Simulation summary

r²SCAN+rVV10 gives FeGeTa (space group Pnma, No. 62) a volume of 14 Å^3/atom. HSE06 predicts that Sr7Ag8Sn(AsO4)8 (space group P1) has a volume of 15 Å^3/atom.